| Compound | Space group | System | Method | Result |
|---|---|---|---|---|
| HfRuP | P-62m | - | r²SCAN | average volume per atom 14.9 Å³/atom |
| Mg<sub>3</sub>BN<sub>3</sub> | P4/mmm, No. 123 | - | derived from AMSET without the carriers' screening of phonons (r²SCAN's bands fitted to HSE06's, with spin-orbit coupling), and from the phonons' Boltzmann equation (r²SCAN) | peak n-type ZT at 900 K with the lattice thermal conductivity scaled from 300 K 0.050 |
| YP<sub>3</sub>N<sub>6</sub> | Fdd2, No. 43 | - | HSE06 | calculated direct band gap 4.91 eV; calculated fundamental gap including spin–orbit effects 4.62 eV; density 3.52 g/cm³; energy relative to the most stable decomposition products 43 meV per atom |
| Sr<sub>2</sub>Pr<sub>3</sub>As<sub>4</sub>Br | P6<sub>3</sub>/mmc, No. 194 | temperature: 300 | r²SCAN+rVV10 | 4ph scattering rate Γ<sub>4ph</sub> normalised by the total rate for heat-carrying modes at room temperature (BTE with r2SCAN force constants) 18.0 %; phonon MFP at 50% of cumulative κ<sub>L</sub> at room temperature from the Boltzmann transport equation with r2SCAN 18.2 nm |
| CuAu-ordered CuInS<sub>2</sub> | P-4m2, No. 115 | - | phonons at Γ and the response to a field (r²SCAN) | static dielectric constant used in AMSET 12.1; ħω_po 33 meV |
| Ti<sub>5</sub>C<sub>4</sub>O | I4/m, No. 87 | spin-orbit: if heavy | r²SCAN | r2SCAN square-wire resistivity ρ (w = 8 nm, T = 300 K, any SOC correction included) 20.8 μΩ·cm |
| InGa<sub>3</sub>As<sub>4</sub> | Pmn2<sub>1</sub>, No. 31 | - | HSE06 | κ<sub>L</sub> along the highest-κ<sub>L</sub> direction (BTE, HSE06, 300 K) 20.17 W/m·K |
| KNaZnIn<sub>2</sub>O<sub>5</sub> | P3m1, No. 156 | - | HSE06 | calculated direct band gap 3.00 eV |
| Ga<sub>3</sub>N<sub>2</sub>O<sub>2</sub>F<sub>11</sub> | P-1, No. 2 | - | HSE06 | calculated band gap E<sub>g</sub> 5.06 eV |
| NaHfS<sub>2</sub> | P6<sub>3</sub>/mmc, No. 194 | - | rev-vdW-DF2 | formation energy from the elements -1.53 eV atom⁻¹ |
| Ca<sub>4</sub>MgAl<sub>10</sub>C<sub>10</sub> | P3m1, No. 156 | - | HSE06 | calculated band gap E<sub>g</sub> 1.31 eV |
| Pt<sub>3</sub>Pb<sub>2</sub>Sb (010) surface | Cmcm, No. 63 | - | r²SCAN | surface energy γ 0.68 J/m² |